Q: What does TASK give for interstitial Si near the interface of HfO2/SiO2 on Si(001) (1.3 Å into the amorphous HfO2 from interface 2, the first interface of SiO2 with HfO2, bonded to 1 Hf + 3 O at charge +2, bonded to 3 O + 1 Si at charge 0) (remark: one site in one model; includes a wider rearrangement of the stack; its depth differs with its charge; the same calculation in HSE06 missed its lab check)?
A: The +2/+1 trap level above the silicon valence band edge is 0.73 eV and the +1/0 trap level above the silicon valence band edge is 0.73 eV.

Q: What does HSE06 hybrid DFT give for a Si vacancy near the SiO$_{2}$/Si(111) interface (3.8 Å into the Si from interface 2, Si coordination 4) (remark: one site in one model; the defect moves or rebonds away from this site; a nearby site is lower; a lower state of another sort isn't counted; includes a wider rearrangement of the stack; this method missed its lab check)?
A: The +2/0 trap level above the silicon valence band edge is 0.30 eV, the E$_{c}$ − E(+2/0), Si is 0.83 eV, the E(+2/0) − E$_{V}$, with E$_{V}$ of amorphous SiO$_{2}$ is 3.94 eV and the E$_{C}$ − E$_{t}$ (+2/0, a-SiO$_{2}$) is 3.53 eV.